We ran r²SCAN on BaSi2P2 (P4_2mc) (remark: signs depend on the cell's orientation) and found that its ions' part of the Pockels coefficient (r33) is -0.19 pm/V, its ions' part of the Pockels coefficient (r51) is -0.03 pm/V and its ions' part of the Pockels coefficient (r13) is 0.09 pm/V.